Calculated properties

PBE+D3(BJ) gives InGaS2 (space group P-6m2) a min. optical phonon freq. at Γ (imag. as negative) of 26.37 cm-1.
PET-OMat-S (machine-learned potential) predicts that C2Si3 (space group R-3m, #166) has a min. optical phonon freq. at Γ (imag. as negative) of -54.98 cm-1.